crystal & space group & case & theory & result \\
\hline
BaPtNiAl5 & Imm2 & (100) surface, 10.3 Å film & SOGGA & E$_{vac}$ − E$_{F}$ 3.76 eV \\
Tl2SeI4 & I4/mmm & - & PET-MAD-S 1.6 (machine-learned potential) & heat of formation -0.56 eV atom⁻¹ \\
CaCoNiGe$_{2}$(100) surface & I$\bar{4}$m2, no. 119 & t$_{film}$ = 7.9 Å & r²SCAN+rVV10 & DOS within ~0.2 eV of E$_{F}$ 0.518 states/eV per atom; spin polarisation near the Fermi level 5.37 %; max. atomic spin moment m$_{s}$ 1.396 μB \\
Ca$_{2}$YAu$_{3}$(010) surface & Cmmm, no. 65 & t$_{film}$ = 7.6 Å & LDA & E$_{surf}$ 1.01 J m⁻² \\